First-principles data

SrCuGe (space group P63/mmc), +1.6% biaxial strain parallel to (11-20), zero out-of-plane strain; DFT-HSE06; lowest optical phonon at the zone centre (negative if imaginary) 62.56 cm⁻¹
LiNaHgF6 (space group P312); DFT-PBEsol; density of states within about 0.2 eV of the Fermi level 0.932 states/eV per atom
Ca3ZnO4 (space group Pm); DFT-HSE06; theoretical smallest direct gap 3.694 eV
CsKScBiTe4 (space group P2/m); DFT-r2SCAN; hole mass (harmonic mean over directions) 0.787 m_e; highest zone-centre vibration of the computed cell 203.7 cm⁻¹; energy of mixing from K2ScBiTe4 and Cs2ScBiTe4 in the P2/m structure 2.944 meV/atom
NiSn2 (space group Fm-3m); DFT-HSE06; theoretical band gap 0.00 eV
Lu4S2TeSeH4 (space group C2/m); DFT-PBEsol; bulk modulus 94 GPa
Pd5AgS (space group P4/mmm); DFT-r2SCAN; formation energy -0.16 eV/atom
TiMo7 (space group P4/mmm), (001)-plane biaxial strain: -2%; WC; density of states within about 0.2 eV of the Fermi level 0.503 states/eV per atom
Ag2ZrCl6 (space group R-3); DFT (LDA); elastic constant C33 44.78 GPa; elastic constant C44 7.85 GPa; Poisson's ratio (Hill average) 0.367; longitudinal speed of sound in a polycrystal 3.058 km/s; transverse speed of sound in a polycrystal 1.403 km/s; elastic Debye temperature 167.0 K
In4GaAs5 (space group R3m); DFT-r2SCAN; formation energy -0.39 eV/atom
GaPbIO6 (space group P312), (0001)-plane biaxial strain: +0.5%; DFT (LDA); mean electronic relative permittivity 4.584; long-wavelength refractive index (mean over directions) 2.141
ordered Sr0.5Ca0.5PbTe0.5SeS0.5 (space group Pm); DFT-PBEsol; bulk modulus 48 GPa
Na4GaBr5 (space group I4/m); rev-vdW-DF2 (remark: doubtful: it includes the strain energy of another functional's geometry); formation energy -1.57 eV/atom
La2CoNiO6 (space group R-3); optB88-vdW; magnetic moment 0.22 μB/atom
B2 KH, (001)-plane biaxial strain: +1.2%; DFT-r2SCAN (remark: doubtful); mean distance to the nearest neighbour 2.940 Å; shortest distance from H to its first shell of neighbours 2.940 Å; longest distance from H to its first shell of neighbours 2.940 Å
SnZrI4Cl2 (space group P-1); PET-OMAD-S (machine-learned potential); transverse speed of sound in a polycrystal 1.331 km/s; elastic Debye temperature 133.7 K